Calculated properties

NiPdSi in No. 189, structure optimized with r2SCAN by DFT (PBEsol) → ballistic conductance per unit area across the (0001) plane 0.452 ×10¹⁵ S/m², ballistic conductance per unit area across the (10-10) plane 0.361 ×10¹⁵ S/m², ballistic conductance per unit area across the (11-20) plane 0.369 ×10¹⁵ S/m², ballistic conductance per unit area across the (10-11) plane 0.419 ×10¹⁵ S/m²